{"formula": "I4/mcm W2B(101) on P42/mnm SnO2(101)", "xc": "r2SCAN+rVV10 with HSE06 band edges", "remark": "this method failed a lab check: a barrier's change between two metals on one substrate", "electron injection barrier [eV]": -0.0499, "hole injection barrier [eV]": 2.90}
{"formula": "I4/mcm V5Si3(100) on Fm-3m MgO(100)", "xc": "r2SCAN+rVV10 with HSE06 band edges", "remark": "this method failed a lab check: a barrier's change between two metals on one substrate", "electron injection barrier [eV]": 2.03, "hole injection barrier [eV]": 4.66}
{"formula": "Sb2Te3 monolayer on a Ga (010) electrode", "xc": "r2SCAN+rVV10 with HSE06 band edges", "remark": "this method failed a lab check: a barrier's change between two contacts, against spectra", "electron injection barrier [eV]": -0.182, "hole injection barrier [eV]": 0.916}
{"formula": "TiGe2/InGaAs2 (110) contact", "xc": "r2SCAN with HSE06 band edges", "remark": "this method failed a lab check: a barrier's change between two contacts on one III–V crystal; this method failed a lab check: a barrier's change between two nitrides or other such compounds on Si or Ge", "electron injection barrier [eV]": 0.00407, "hole injection barrier [eV]": 0.515}
{"formula": "trigonal Ta2C (10-10) on 4H SiC (10-10), coincidence cell 3", "xc": "r2SCAN+rVV10 with HSE06 band edges", "remark": "this method failed a lab check: a barrier's change between two metals on one substrate", "electron injection barrier [eV]": 1.59, "hole injection barrier [eV]": 1.55}
{"formula": "orthorhombic ScSi (001) on cubic CaO (100), coincidence cell 2", "xc": "r2SCAN+rVV10 with HSE06 band edges", "remark": "this method failed a lab check: a barrier's change between two metals on one substrate", "electron injection barrier [eV]": 1.63, "hole injection barrier [eV]": 3.68}
{"formula": "cubic ScSb (100) on orthorhombic Sr2Ge (001)", "xc": "r2SCAN+rVV10 with HSE06 band edges", "remark": "this method failed a lab check: a barrier's change between two metals on one substrate", "electron injection barrier [eV]": 0.633, "hole injection barrier [eV]": 0.150}
{"formula": "bct In (001) on orthorhombic Sb2S3 (100)", "xc": "r2SCAN+rVV10 with HSE06 band edges", "remark": "this method failed a lab check: a barrier's change between two metals on one substrate", "electron injection barrier [eV]": 0.219, "hole injection barrier [eV]": 1.57}
{"formula": "CdI2-type PdTe2 (0001) on α-GaF3 (01-12)", "xc": "r2SCAN+rVV10 with HSE06 band edges", "remark": "this method failed a lab check: a barrier's change between two metals on one substrate", "electron injection barrier [eV]": 0.289, "hole injection barrier [eV]": 7.47}
{"formula": "V (110)/baddeleyite-type ZrO2 (111)", "xc": "r2SCAN+rVV10 with HSE06 band edges", "electron injection barrier [eV]": 0.955}
{"formula": "Fm-3m Al(111) on P21/c HfO2(10-1), fit 2", "xc": "r2SCAN+rVV10 with HSE06 band edges", "remark": "this method failed a lab check: a barrier's change between two metals on one substrate", "electron injection barrier [eV]": 1.48, "hole injection barrier [eV]": 4.18, "experimental value": "Al on HfO2: Schottky barrier for electrons = 2.3 eV (film, zero-field, Al/HfO2/SiO2/Si stack, internal photoemission)"}
{"formula": "Yb3Ge5/Si (111) contact", "xc": "r2SCAN with HSE06 band edges", "electron injection barrier [eV]": 0.266, "hole injection barrier [eV]": 0.853}
{"formula": "I4/mmm In(001) on P42/nmc HfO2(001)", "xc": "r2SCAN+rVV10 with HSE06 band edges", "remark": "this method failed a lab check: a barrier's change between two metals on one substrate", "electron injection barrier [eV]": 1.10, "hole injection barrier [eV]": 5.21}
{"formula": "V (110)/La-terminated La2SiO5 (010)", "xc": "r2SCAN+rVV10 with HSE06 band edges", "electron injection barrier [eV]": 1.83}
{"formula": "oP10-CrB4 (101) on cubic CaO (100)", "xc": "r2SCAN+rVV10 with HSE06 band edges", "remark": "this method failed a lab check: a barrier's change between two metals on one substrate", "electron injection barrier [eV]": 2.76, "hole injection barrier [eV]": 2.55}
{"formula": "cubic LaRu2 (100) on cubic LiCl (100)", "xc": "r2SCAN+rVV10 with HSE06 band edges", "remark": "this method failed a lab check: a barrier's change between two metals on one substrate", "electron injection barrier [eV]": 3.25, "hole injection barrier [eV]": 4.64}
{"formula": "bcc Cr (110) on SiC (110) [F-43m]", "xc": "r2SCAN+rVV10 with HSE06 band edges", "remark": "this method failed a lab check: a barrier's change between two metals on one substrate", "electron injection barrier [eV]": 0.375, "hole injection barrier [eV]": 1.85, "experimental value": "Cr on SiC: Schottky barrier for electrons = 1.2 eV (300 K, n-type, highest reported value)"}
{"formula": "face-centered cubic Al (100) on cubic CeO2 (111)", "xc": "r2SCAN+rVV10 with HSE06 band edges", "remark": "this method failed a lab check: a barrier's change between two metals on one substrate", "electron injection barrier [eV]": 0.703, "hole injection barrier [eV]": 2.77, "experimental value": "Al on CeO2: Schottky barrier for electrons = 0.62 eV (film, from 400-500 K data, MOS capacitor on p-Si, Schottky emission J-E)"}
{"formula": "SnS2 monolayer on an IrO2 (110) electrode", "xc": "r2SCAN+rVV10 with HSE06 band edges", "remark": "this method failed a lab check: a barrier's change between two contacts, against spectra", "electron injection barrier [eV]": 0.927, "hole injection barrier [eV]": 1.54}
{"formula": "face-centered cubic Al (100) on cubic Ge (100)", "xc": "r2SCAN+rVV10 with HSE06 band edges", "remark": "this method failed a lab check: a barrier's change between two metals on one substrate", "electron injection barrier [eV]": 0.560, "hole injection barrier [eV]": 0.111, "experimental value": "Al on Ge: Schottky barrier for electrons = 0.48 eV (300 K, n-type; average where reported values spread), Schottky barrier for holes = 0.18 eV (interface Fermi level relative to valence-band maximum)"}
{"formula": "ErSi on AlSb(001)", "xc": "r2SCAN with HSE06 band edges", "remark": "this method failed a lab check: a barrier's change between two contacts on one III–V crystal; this method failed a lab check: a barrier's change between two nitrides or other such compounds on Si or Ge; 4f levels left out", "electron injection barrier [eV]": 0.921, "hole injection barrier [eV]": 0.650}
{"formula": "PtSe2 monolayer on a Tl (10-10) electrode", "xc": "r2SCAN+rVV10 with HSE06 band edges", "remark": "this method failed a lab check: a barrier's change between two contacts, against spectra", "electron injection barrier [eV]": 0.603, "hole injection barrier [eV]": 1.14}
{"formula": "Fm-3m Pt(100) on Pnma LaLuO3(100)", "xc": "r2SCAN+rVV10 with HSE06 band edges", "remark": "this method failed a lab check: a barrier's change between two metals on one substrate", "electron injection barrier [eV]": 3.81, "hole injection barrier [eV]": 2.75}
{"formula": "delafossite PtCoO2 (01-12) on cubic CdTe (110)", "xc": "r2SCAN+rVV10 with HSE06 band edges", "remark": "this method failed a lab check: a barrier's change between two metals on one substrate", "electron injection barrier [eV]": 0.364, "hole injection barrier [eV]": 0.928}